compound	system	functional	remark	result
5-fold site on the ScF3(100) surface	ligand transfer F* + SiCl4 → Cl* + SiFCl3, which hands Cl to a top Sc atom (originally bonded to 5 F), 1.62 nm² cell	r2SCAN+rVV10	this method missed its lab check on barriers; a more strongly bound state lies off this path	overall barrier (largest rise from any state to a later one, desorption included) 0.37 eV
H/Si0.5Ge0.5(100)-(2×1) at a coverage of one H on each dimer atom	etch step (*Ge)2(*SiH)Ge• + CF3I(g) → (*Ge)2(*SiH)GeI + CF3(g) (the dangling bond taking I from CF3I), 1.22 nm² cell	RPBE//r2SCAN+rVV10	r2SCAN+rVV10 missed its lab check on barriers; no saddle was found; one random arrangement of the alloy; semilocal DFT tends to lower or remove radicals' barriers; the barrier from the intact adsorbed state is unknown	overall barrier (largest rise from any state to a later one, desorption included) 0.00 eV
amorphous SiO2 surface with 4.1 OH groups per square nanometer	reaction O-H* + O-Pd(acac)* → (O)2Pd* + Hacac (later ligand exchange; following O-H* + Pd(acac)2 → O-Pd(acac)* + Hacac; the grafted Pd is bonded to one O and one OH of the surface), 1.45 nm² cell	rev-vdW-DF2//r2SCAN+rVV10	r2SCAN+rVV10 missed its lab check on barriers; may be largely strain; one patch of a glass that a learned potential made; the path ends above the lowest product, and the step's own rise may be far lower	overall barrier (largest rise from any state to a later one, desorption included) 3.44 eV
inward diffusion of F at the Si-terminated PtSi(011) surface	axes b < a < c, the most weakly bound atom of an adsorbed layer of 10.1 F atoms/nm² (8 per cell), with the others left on the surface, from its most stable site on the surface to that up to 2.37 Å deep	rev-vdW-DF2	not checked against measurements; the layer reconstructs the surface, and other reconstructions may be lower; metastable, as a structure with a displaced host atom lies lower; the saddle leads to a state with a displaced host atom; the saddle leads to a state with another adatom moved	overall barrier (without zero-point energy) 3.05 eV; zero-point correction to the barrier -0.01 eV; rate prefactor (300 °C) 2.5e+12 s⁻¹
fluorinated α-Al2O3 (0001) surface with an F coverage of 10.2 nm⁻²	ligand transfer F* + AlCl2(CH3) → Cl* + AlFCl(CH3), which hands Cl to a top Al atom (originally bonded to 2 O and 2 F), 1.37 nm² cell	r2SCAN+rVV10	this method missed its lab check on barriers; a higher saddle may lie on the way; a lower path may exist; a more strongly bound state lies off this path; the starting site has a lower form	overall barrier (largest rise from any state to a later one, desorption included) 1.64 eV
outward N diffusion at NiAl(110) (Al/Ni termination)	the most weakly bound atom of an adsorbed layer of 10.0 N atoms/nm² (7 per cell), with the others left on the surface, from its most stable site 2.15 to 4.3 Å deep to that up to 2.15 Å deep	RPBE on rescaled rev-vdW-DF2 geometries	not checked against measurements; the layer reconstructs the surface, and other reconstructions may be lower	overall barrier (without zero-point energy) 0.06 eV
Co(0001) with a terrace F density of 10.7 per nm²	etch step *CoF + *F → CoF2(g) (the Co is an adatom, and takes F from the terrace), 0.84 nm² cell	r2SCAN+rVV10	not checked against measurements; no saddle was found; the open-shell product is less sure	overall barrier (largest rise from any state to a later one, desorption included) 2.20 eV
inward diffusion of O at the Ru(10-10) surface	the most weakly bound atom of an adsorbed layer of 10.1 O atoms/nm² (7 per cell), with the others left on the surface, from its most stable site on the surface to that up to 2.15 Å deep	RPBE on rescaled rev-vdW-DF2 geometries	not checked against measurements; a lower route may have been missed; the saddle leads to a state with another adatom moved	overall barrier (without zero-point energy) 2.79 eV
Ti(0001) with a terrace F density of 3.4 per nm²	etch step *TiF + *F → TiF2(g) (the Ti is an adatom, and takes F from the terrace), 1.19 nm² cell	RPBE//r2SCAN+rVV10	not checked against measurements; its electronic state is in doubt; r2SCAN+rVV10's magnetism here may be an artefact; the open-shell product is less sure	overall barrier (largest rise from any state to a later one, desorption included) 3.21 eV
outward transport of nitrogen atoms at the NbSi2 (10-12) facet terminated by silicon	1.0 N atoms/nm², from its most stable site up to 2.15 Å deep to that on the surface	rev-vdW-DF2	not checked against measurements	overall barrier (without zero-point energy) 0.55 eV; zero-point correction to the barrier -0.03 eV; rate prefactor (300 °C) 8.6e+12 s⁻¹
outward transport of phosphorus atoms at the TaSi2 (10-12) facet terminated by silicon	1.0 P atoms/nm², from its most stable site up to 2.15 Å deep to that on the surface	RPBE on rescaled rev-vdW-DF2 geometries	not checked against measurements; a host atom moved far off its site; metastable, as a structure with a displaced host atom lies over 1 eV lower	overall barrier (without zero-point energy) 0.34 eV
aminated monoclinic HfO2(001), with 3.8 bridging NH2 and 3.8 bridging OH per nm²	etch step *Hf + *OH + HF(g) → *Hf-F + H2O(g) (HF turning OH into H2O), 1.06 nm² cell	r2SCAN+rVV10	not checked against measurements; a higher saddle may lie on the way; other bonds change too; the path doesn't form the gaseous product; the surface is metastable, as it has a lower form	overall barrier (largest rise from any state to a later one, desorption included) 0.44 eV
hydroxylated wurtzite ZnO(0001) with 5.6 bridging OH/nm²	reaction O-H* + SiH3(NiPr2) → O-SiH3* + HNiPr2 (first ligand exchange), 1.08 nm² cell	rev-vdW-DF2//r2SCAN+rVV10	r2SCAN+rVV10 missed its lab check on barriers; a barrierless path may exist; a higher saddle may lie on the way; other bonds change too; the path ends above the lowest product, and the step's own rise may be far lower; the polar slab has an unscreened field	overall barrier (largest rise from any state to a later one, desorption included) 1.05 eV
outward diffusion of N at the Al-terminated γ-TiAl(110) surface	indices of the four-atom cell, the most weakly bound atom of an adsorbed layer of 4.4 N atoms/nm² (3 per cell), with the others left on the surface, from its most stable site up to 2.15 Å deep to that on the surface	BEEF-vdW on rescaled rev-vdW-DF2 geometries	not checked against measurements; the shallow and deep sites lie at nearly one depth	overall barrier (without zero-point energy) 1.68 eV
fluorinated β-Ga2O3 (010) surface with an F coverage of 11.6 nm⁻²	ligand transfer F* + PCl3 → Cl* + PFCl2, which hands Cl to a top Ga atom (originally bonded to 3 F and 2 O), 1.37 nm² cell	RPBE//r2SCAN+rVV10	r2SCAN+rVV10 missed its lab check on barriers; a more strongly bound state lies off this path; the surface is metastable, as it has a lower form	overall barrier (largest rise from any state to a later one, desorption included) 1.06 eV
hydroxylated anatase TiO2(001), with 4.7 terminal OH per nm²	reaction O-H* + Si2Cl6 → O-Si(SiCl3)Cl2* + HCl (first ligand exchange; SiCl3 = trichlorosilyl), 1.28 nm² cell	HSE06-D3(BJ)//r2SCAN+rVV10	r2SCAN+rVV10 missed its lab check on barriers; other bonds change too; the path ends above the lowest product, and the step's own rise may be far lower; the saddle may be that of another motion	overall barrier (largest rise from any state to a later one, desorption included) 0.58 eV